DFT results

r²SCAN+rVV10 run on clean strained-Ge (001) surface (2×1, −3.0% in-plane strain), neutral N atom on Ge's site, cell cross-section 1.20 nm² parallel to the surface (remark: includes a rearrangement of the surface) finished: mean length of the N atom's bonds to the host (in the second atomic layer) = 2.04 Å, mean length of the N atom's bonds to the host (in the third atomic layer (under a dimer row)) = 2.04 Å
r²SCAN+rVV10 run on clean diamond(001)-2×1, neutral N atom on C's site, cell cross-section 1.01 nm² parallel to the surface (remark: a carrier lies partly on the slab's underside; includes a rearrangement of the surface; its electronic state is in doubt; the reference's carrier lies at the surface, so it depends on that one's depth) finished: mean length of the N atom's bonds to the host (in the ninth atomic layer) = 1.56 Å